Calculations on TiBr4 + BH3 → TiHBr3 + BH2Br (gas-phase ligand exchange) with r²SCAN-D4//ωB97X-D3(BJ) (remark: not checked against measurements) yield a reaction enthalpy at 298 K of 95.4 kJ/mol.

Calculations on the gas-phase reaction AsH2(NEtMe) → AsH2(NHMe) + C2H4 with ωB97M(2)//PBE0-D3(BJ) (remark: not checked against measurements) yield a reaction enthalpy at 298 K of 80.6 kJ/mol.

Calculations on the gas-phase reaction Rh(Me-amd)(CO)2 → Rh(CO)2 + Me-amd (Me-amd: N,N'-dimethylacetamidinate) with optB88-vdW//PBE0-D3(BJ) (remark: not checked against measurements) yield a reaction enthalpy at 298 K of 368.7 kJ/mol.

Calculations on the gas-phase reaction IrF5 + SiH4 → IrHF4 + SiH3F with CCSD(T)//PBE0-D3(BJ) (remark: not checked against measurements; spin-orbit coupling is treated only roughly; a ground state's spin is unsure) yield a reaction enthalpy at 298 K of -291.2 kJ/mol.

Calculations on AlH(CH3)2 + BCl3 → AlH(CH3)Cl + BCl2CH3 (gas-phase ligand exchange) with PBE0-D3(BJ)//ωB97X-D3(BJ) (remark: not checked against measurements) yield a reaction enthalpy at 298 K of -108.1 kJ/mol.

With PW6B95-D3(BJ)//ωB97X-D3(BJ), we obtain for the gas-phase reaction NH3 + Si(OH)3(Si(OH)3) → SiH(OH)3 + Si(OH)3(NH2) (second reactant: a molecular model of an oxygen vacancy, which is an Si-Si bond; surface modeled: silica) (remark: not checked against measurements) a reaction enthalpy at 298 K of -87.4 kJ/mol.

With CCSD(T)//ωB97X-D3(BJ), we obtain for ZrF4 + Si2H6 → ZrHF3 + SiH3SiH2F (gas-phase ligand exchange) (remark: not checked against measurements) a reaction enthalpy at 298 K of 104.1 kJ/mol.

Calculations on the gas-phase reaction Ga(OMe)3 + NH3 → Ga(NH2)(OMe)2 + MeOH with ωB97M-V//PBE0-D3(BJ) (remark: not checked against measurements) yield a reaction enthalpy at 298 K of 12.3 kJ/mol, a Gibbs energy of reaction at 298 K and 1 bar of 7 kJ/mol, a Gibbs energy of reaction at 500 K and 1 bar of 1 kJ/mol and a Gibbs energy of reaction at 700 K and 1 bar of -6 kJ/mol.

With ωB97M-V//PBE0-D3(BJ), we obtain for the gas-phase reaction WCl6 + H2O → WCl5(OH) + HCl (remark: not checked against measurements) a reaction enthalpy at 298 K of -17.4 kJ/mol, a Gibbs energy of reaction at 298 K and 1 bar of -25 kJ/mol, a Gibbs energy of reaction at 500 K and 1 bar of -30 kJ/mol and a Gibbs energy of reaction at 700 K and 1 bar of -35 kJ/mol.

With CCSD(T)//ωB97X-D3(BJ), we obtain for MoO2Br2 + AlI3 → MoO2BrI + AlBrI2 (gas-phase ligand exchange) (remark: not checked against measurements) a reaction enthalpy at 298 K of -8.0 kJ/mol.

Calculations on the gas-phase oxidative addition Ir(acac)(CO) + HCl → IrH(acac)Cl(CO) (acac: acetylacetonate) with ωB97M-V//ωB97X-D3(BJ) (remark: this method missed its lab check on transition metals' reaction enthalpies) yield a reaction enthalpy at 298 K of -202.8 kJ/mol, a Gibbs energy of reaction at 100 °C and 1 bar of -149.5 kJ/mol, a Gibbs energy of reaction at 200 °C and 1 bar of -134.9 kJ/mol, a Gibbs energy of reaction at 300 °C and 1 bar of -120.4 kJ/mol and a Gibbs energy of reaction at 400 °C and 1 bar of -106.0 kJ/mol.

With PW6B95-D3(BJ)//ωB97X-D3(BJ), we obtain for NbCl5 + SiCl2 → Nb(SiCl3)Cl4 (insertion, gas phase) (remark: the same calculation in ωB97M-V missed its lab check on transition metals' reaction enthalpies) a reaction enthalpy at 298 K of -139.2 kJ/mol.

Calculations on the reaction of TiI4 with Si2H6 to form Ti(SiH3)I3 and SiH3I in the gas phase with ωB97M-V//ωB97X-D3(BJ) (remark: not checked against measurements) yield a reaction enthalpy at 298 K of 56.6 kJ/mol, a Gibbs energy of reaction at 100 °C and 1 bar of 48.9 kJ/mol, a Gibbs energy of reaction at 200 °C and 1 bar of 46.7 kJ/mol, a Gibbs energy of reaction at 300 °C and 1 bar of 44.6 kJ/mol and a Gibbs energy of reaction at 400 °C and 1 bar of 42.4 kJ/mol.

With PBE0-D3(BJ), we obtain for the gas-phase reaction Cr(acac)3 + HF → CrF(acac)2 + Hacac (acac: acetylacetonato) (remark: not checked against measurements) a reaction enthalpy at 298 K of 77.4 kJ/mol and a reaction entropy at 298 K and 1 bar of 71 J/(mol K).

Calculations on the gas-phase reaction Al(CH3CH(CH3)O)Cl2 → Al(CH3CH(CH3)O)Cl + Cl with RPBE//PBE0-D3(BJ) (remark: not checked against measurements) yield a reaction enthalpy at 298 K of 447.6 kJ/mol.

Calculations on the gas-phase reaction Al(CH3)3 + SiH3OSiOSiH3 → Al(Si(CH3)(OSiH3)2)(CH3)2 (second reactant: a molecular model of a twofold Si, which is a silylene; surface modeled: silica) with CCSD(T)//ωB97X-D3(BJ) (remark: not checked against measurements; the new group bends back onto the metal, which a surface may not allow) yield a reaction enthalpy at 298 K of -131.0 kJ/mol.

Calculations on the gas-phase reaction Ga(NEt2)3 → Ga(NHEt)(NEt2)2 + C2H4 with ωB97M(2)//PBE0-D3(BJ) (remark: not checked against measurements) yield a reaction enthalpy at 298 K of 77.2 kJ/mol.

With CCSD(T)//PBE0-D3(BJ), we obtain for the gas-phase reaction GeCl3(NMe2) → GeHCl3 + MeN=CH2 (remark: not checked against measurements) a reaction enthalpy at 298 K of 118.1 kJ/mol.

With ωB97M-V//ωB97X-D3(BJ), we obtain for MoO2I2 + SiH(CH3)3 → MoH(O)2I + SiI(CH3)3 (gas-phase ligand exchange) (remark: not checked against measurements) a reaction enthalpy at 298 K of 23.7 kJ/mol, a Gibbs energy of reaction at 100 °C and 1 bar of 19.8 kJ/mol, a Gibbs energy of reaction at 200 °C and 1 bar of 18.4 kJ/mol, a Gibbs energy of reaction at 300 °C and 1 bar of 16.9 kJ/mol and a Gibbs energy of reaction at 400 °C and 1 bar of 15.3 kJ/mol.

Calculations on the gas-phase reaction PH2(NHtBu) → PH2(NH2) + Me2C=CH2 with PBE0-D3(BJ) (remark: not checked against measurements) yield a reaction enthalpy at 298 K of 77.4 kJ/mol and a reaction entropy at 298 K and 1 bar of 179 J/(mol K).

Calculations on the gas-phase reaction SiBr4 + H2S → SiBr3(SH) + HBr with PBE0-D3(BJ) (remark: not checked against measurements) yield a reaction enthalpy at 298 K of 23.2 kJ/mol and a reaction entropy at 298 K and 1 bar of 15 J/(mol K).

With PBE0-D3(BJ)//ωB97X-D3(BJ), we obtain for the gas-phase proton-transfer reaction SiHCl3 + HCOOH → SiHCl2OCHO + HCl a reaction enthalpy at 298 K of 10.2 kJ/mol.

With PW6B95-D3(BJ)//ωB97X-D3(BJ), we obtain for the gas-phase proton-transfer reaction CrO2Cl2 + HCOOH → CrO2(HCOO)Cl + HCl (remark: the same calculation in ωB97M-V missed its lab check on transition metals' reaction enthalpies) a reaction enthalpy at 298 K of 39.7 kJ/mol.

With CCSD(T)//ωB97X-D3(BJ), we obtain for the gas-phase addition reaction of OsO4 with SiH4 giving OsO2(SiH3O)(OH) (remark: not checked against measurements) a reaction enthalpy at 298 K of -180.3 kJ/mol.

With r²SCAN-D4//PBE0-D3(BJ), we obtain for the gas-phase reaction Cu(dmap)2 + H2 → CuH(dmap) + Hdmap (dmap: 1-dimethylamino-2-propoxo) (remark: not checked against measurements) a reaction enthalpy at 298 K of 130.9 kJ/mol.

With PW6B95-D3(BJ)//ωB97X-D3(BJ), we obtain for the formation of CuH(CH3)Cl from CuCl and CH4 by gas-phase oxidative addition (remark: the same calculation in ωB97M-V missed its lab check on transition metals' reaction enthalpies; a species has a lower, rearranged form) a reaction enthalpy at 298 K of 257.0 kJ/mol.

Calculations on the gas-phase reaction Li(OtBu) → Li(OH) + Me2C=CH2 with ωB97M(2)//PBE0-D3(BJ) (remark: not checked against measurements) yield a reaction enthalpy at 298 K of 67.1 kJ/mol.

Calculations on the gas-phase reaction SiI3CH2CHCH2 → SiI2CHCHCH2 + HI with RPBE//PBE0-D3(BJ) (remark: not checked against measurements) yield a reaction enthalpy at 298 K of 225.5 kJ/mol.

Calculations on the SiBr3 + CH3Br abstraction channel of the gas-phase SiBr4 + CH3 reaction with PW6B95-D3(BJ)//ωB97X-D3(BJ) yield a reaction enthalpy at 298 K of 65.0 kJ/mol.

Calculations on the gas-phase reaction AsH2(NHMe) → AsH3 + HN=CH2 with ωB97M-V//PBE0-D3(BJ) (remark: not checked against measurements) yield a reaction enthalpy at 298 K of 73.1 kJ/mol, a Gibbs energy of reaction at 298 K and 1 bar of 30 kJ/mol, a Gibbs energy of reaction at 500 K and 1 bar of 0.0 kJ/mol and a Gibbs energy of reaction at 700 K and 1 bar of -28 kJ/mol.

Calculations on the gas-phase reaction BMe2(NiPr2) → BHMe2 + iPrN=CMe2 with ωB97M(2)//PBE0-D3(BJ) (remark: not checked against measurements) yield a reaction enthalpy at 298 K of 190.3 kJ/mol.

With ωB97M-V//PBE0-D3(BJ), we obtain for the gas-phase reaction Ir(CH2CHCH2)(CO)3 → Ir(CH2CHCH2)(CO)2 + CO (remark: not checked against measurements) a reaction enthalpy at 298 K of 64.5 kJ/mol.